Simulation summary

compound	system	theory	remark	quadrupole coupling C_Q of ¹¹⁵In [MHz]
reduced-density amorphous InGaZnO$_{4}$ (ρ = 4.75 g cm⁻³)	In atom (bonded to 6 O at 2.09 to 2.39 Å), quenched structure 7, no defects	LAK on r2SCAN geometries	such values missed their lab check, which had only other elements; a learned potential made the glass	-224